Computed values

tetragonal BaFe2As2 (I4/mmm, no. 139), (100) facet, 7.8 Å film | r²SCAN+rVV10 (remark: doubtful) | electronic DOS in a window of about ±0.2 eV centered on the Fermi energy 0.848 states/eV per atom
Ni3Fe, slab model of the (111) surface, about 8 Å thick, with Co for the outermost Ni | PBE | electronic DOS in a window of about ±0.2 eV centered on the Fermi energy 0.985 states/eV per atom | largest local magnetic moment (spin contribution) 2.763 Bohr magnetons
cubic LuH2, (110) facet, 14.2 Å film | PBE | electronic DOS in a window of about ±0.2 eV centered on the Fermi energy 0.223 states/eV per atom
MnFe2 (P-3m1, no. 164), (0001) facet, 9.7 Å film | PBEsol (remark: doubtful) | electronic DOS in a window of about ±0.2 eV centered on the Fermi energy 1.288 states/eV per atom | spin polarization ratio near the Fermi energy -11.81 % | largest local magnetic moment (spin contribution) 2.756 Bohr magnetons
Fe2O3 (R-3c, no. 167), (0001) facet, 8.8 Å film | r²SCAN | electronic DOS in a window of about ±0.2 eV centered on the Fermi energy 0.626 states/eV per atom | spin polarization ratio near the Fermi energy 12.89 % | largest local magnetic moment (spin contribution) 3.726 Bohr magnetons
face-centered cubic Al, (110) facet, 7.1 Å film | PBE+D3(BJ) | electronic DOS in a window of about ±0.2 eV centered on the Fermi energy 0.419 states/eV per atom
TiPdSi2 (Pmc21, no. 26), (010) facet, 14.3 Å film | r²SCAN | electronic DOS in a window of about ±0.2 eV centered on the Fermi energy 0.530 states/eV per atom
RhPt (P4/mmm, no. 123), (110) facet, 11.6 Å film | PBE | electronic DOS in a window of about ±0.2 eV centered on the Fermi energy 1.778 states/eV per atom
rutile VO2, (100) facet, 9.1 Å film | PBE | electronic DOS in a window of about ±0.2 eV centered on the Fermi energy 0.385 states/eV per atom | spin polarization ratio near the Fermi energy 98.92 % | largest local magnetic moment (spin contribution) 1.343 Bohr magnetons
FeCo2Ni2, slab model of the (100) surface, about 11 Å thick (on the ordered crystal's own axes), with Cu for the outermost Co | r²SCAN | electronic DOS in a window of about ±0.2 eV centered on the Fermi energy 0.807 states/eV per atom | spin polarization ratio near the Fermi energy -64.77 % | largest local magnetic moment (spin contribution) 2.980 Bohr magnetons
LiAg2Cd (Fm-3m, no. 225), (110) facet, 9.1 Å film | PBEsol (remark: doubtful) | electronic DOS in a window of about ±0.2 eV centered on the Fermi energy 0.418 states/eV per atom
LiCu3 (I4/mmm, no. 139) | PBEsol+D3(BJ) | electronic DOS in a window of about ±0.2 eV centered on the Fermi energy 0.309 states/eV per atom | mean Fermi speed 8.835 10⁵ m/s